Calculated properties

DFT (r2SCAN) gives hexagonal indium manganite in P63cm a shear modulus of 70 GPa and a Young's modulus of 186 GPa.
DFT (r2SCAN) gives orthorhombic yttrium rhodium germanide Y2RhGe6 in Cmce a shear modulus of 60 GPa and a Young's modulus of 150 GPa.
DFT (r2SCAN) predicts that tetragonal AlGd2O3N in I4mm has a shear modulus of 122 GPa and a Young's modulus of 304 GPa.
DFT (r2SCAN) gives LiCa3CoO6 in R-3c a shear modulus of 62 GPa and a Young's modulus of 160 GPa.
r2SCAN+rVV10 predicts that cubic intermetallic NiCuBi in Fm-3m has a shear modulus of 38 GPa and a Young's modulus of 103 GPa.
DFT (r2SCAN) predicts that anti-CdI2-type silver subfluoride has a shear modulus of 22 GPa and a Young's modulus of 61 GPa.
DFT (r2SCAN) gives triclinic V7BiSr8K8O32 in P1 a shear modulus of 32 GPa and a Young's modulus of 81 GPa.
r2SCAN+rVV10 predicts that monoclinic BiKTeS in P21/m has a shear modulus of 21 GPa and a Young's modulus of 51 GPa.